Computed values

We ran DD-PBE0 on chlorine interstitial (Cl_i) in a-In-Ga-Zn-O with In:Ga:Zn = 1:3:6 (mean over sites, Fermi level at the conduction band minimum, against ½Cl2) (remark: a learned potential made the glass; not checked against measurements) and found that its formation energy in charge state -1 is -1.64 eV.
When substitutional N on the O site in amorphous In-Ga-O (In:Ga = 1:1) (at an O site originally bonded to Ga at 1.83 Å, In at 2.09 Å, In at 2.10 Å, Fermi level at the conduction band minimum, against ½N2 and ½O2) is calculated with DD-PBE0 (remark: a learned potential made the glass; not checked against measurements, and a related check on crystals missed; one site in one model; includes a lasting rearrangement of the glass), the formation energy in charge state +1 is 7.04 eV.
When substitutional Cl on the O site in amorphous In-Zn-O (In:Zn = 2:1) (at an O site originally bonded to In at 2.05 Å, In at 2.10 Å, In at 2.20 Å, In at 2.34 Å, Fermi level at the conduction band minimum, against ½Cl2 and ½O2) is calculated with DD-PBE0 (remark: a learned potential made the glass; not checked against measurements; one site in one model; includes a lasting rearrangement of the glass), the formation energy in charge state +1 is 1.17 eV and the formation energy in charge state -1 is 3.81 eV.
We ran optB88-vdW//rev-vdW-DF2 on PF2O adsorbed on Ir(111) (remark: the same calculation in rev-vdW-DF2 missed its lab check) and found that its formation energy relative to H₂O(g), PH₃(g), HF(g) and H₂(g) is -3.15 eV.
We ran RPBE//rev-vdW-DF2 on Mo(CO)/Mo₃Si(110) (Si-terminated) (remark: the same calculation in rev-vdW-DF2 missed its lab check) and found that its reaction energy to form it from solid molybdenum and gaseous CH₄, H₂O and H₂ is 2.34 eV.
When an O₂ molecule at an interstitial site in amorphous InGaZnO with an In:Ga:Zn ratio of 1:4:1 (at a site beside a void where it rests at charge 0 as a triplet O2 molecule, with O bonded to Zn at 2.37 Å, and O bonded to Zn at 2.50 Å, Fermi level at the conduction band minimum, against O2 gas) is calculated with HSE06 (relaxed in HSE06) (remark: a learned potential made the glass; not checked against measurements, and a related check on crystals missed; without dispersion; one site in one model), the formation energy in charge state 0 is 0.86 eV, the formation energy in charge state -1 is -0.17 eV and the formation energy in charge state -2 is -0.49 eV.
We ran rev-vdW-DF2 on CHOH/RuAl(100) (Al-terminated) (remark: this method missed its lab check) and found that its ΔEf (vs. CH₄(g), H₂O(g), H₂(g)) is 1.83 eV.
When CoH(PF₃) adsorbed on the Al/Co termination of CoAl(110) is calculated with RPBE//rev-vdW-DF2 (remark: the same calculation in rev-vdW-DF2 missed its lab check; a ligand is bound by another atom than usual; the program warned about an electronic state; some starts fell apart, so it may be short-lived), the reaction energy to form it from solid cobalt and gaseous HF, PH₃ and H₂ is -1.40 eV.